Calculated properties

With r²SCAN, we obtain for a (010)-oriented Ba2GeO2S2 surface (space group P21/m) (film thickness 15.3 Å) a conduction band minimum below the vacuum level of 2.34 eV.
With PET-MAD-S 1.6 (machine-learned potential), we obtain for a (11-20)-oriented BeHfSi surface (space group P63/mmc) (film thickness 9.2 Å) a surface energy of 2.31 J/m².
Calculations on a (001)-oriented IrPTe surface (space group P213) (film thickness 12.0 Å) with LDA (remark: doubtful: it includes the strain energy of another functional's geometry) yield a surface energy of 1.54 J/m².
With AM05, we obtain for a (001)-oriented RuSe2 surface (space group Pa-3) (film thickness 12.0 Å) (remark: doubtful: it includes the strain energy of another functional's geometry) a surface energy of 1.13 J/m².
With optB88-vdW, we obtain for Bi substituting for S (site 3 of 9) in a sheet of Hf3Zr2S9Te (1 in 18) (remark: doubtful) a WF of 5.34 eV.
Calculations on Cd2Zn3S2Se3 (space group R3m) with BEEF-vdW (remark: doubtful: it includes the strain energy of another functional's geometry) yield a formation enthalpy of -0.69 eV atom⁻¹.
Calculations on a neutral Zn interstitial in Cd5ZnS2Se4 (space group Cm) (36-atom cell, from the pure elements) with optB88-vdW (remark: doubtful: it includes the strain energy of another functional's geometry) yield an E_form of 1.73 eV.
Calculations on Ba2TaS2Se2 (space group I4/mmm) with r²SCAN yield a unit-cell edge length a of 4.818 angstrom, a lattice parameter c of 16.46 angstrom, a mass density of 5.891 g/cm^3, an average nearest-neighbor distance ⟨dNN⟩ of 2.727 angstrom and a shortest interatomic distance of 2.409 angstrom.
Calculations on Zr4NiCu (space group I422) with r²SCAN yield a unit-cell edge length a of 6.575 angstrom and a lattice parameter c of 5.172 angstrom.
With SevenNet-0 (machine-learned potential), we obtain for KGaTe2 (space group I-42d) (remark: doubtful: the cell is unstable against strain in DFT) an elastic constant C11 of 32.10 GPa, an elastic constant C12 of 16.66 GPa, an elastic constant C13 of 12.49 GPa, an elastic constant C33 of 15.57 GPa and an elastic constant C44 of 6.43 GPa.
Calculations on RbKPtTe2 (space group Imm2) with r²SCAN (remark: doubtful) yield a harmonic average of the effective mass of holes over crystal directions of 1.603 m_0.
With r²SCAN, we obtain for a neutral indium vacancy (6-fold site) in CuIn4MnSe8 (space group R3m) (28-atom supercell) a density of states within about 0.4 eV of the Fermi energy of 0.406 states/eV per atom, a spin polarization near the Fermi level of 41.63 %, a net spin magnetic moment per cell of 5.024 μ_B and a highest spin magnetic moment among all atomic sites of 3.984 μ_B.